Calculated properties

- Sr₂HfSnO₆ (I4/m), In at the Sn position, 1 of 4 replaced: DFT (PBEsol) energy of substitution 2.71 eV
- GdLa₂O₃, (101̄0)-oriented film, ca. 9 Å thick, in the ordered crystal's own setting, outermost La sites occupied by Lu: DFT (PBEsol) DOS within ~0.2 eV of EF 0.411 states/eV per atom, spin polarisation near the Fermi level -21.49 %, largest atomic spin magnetic moment 6.732 Bohr magnetons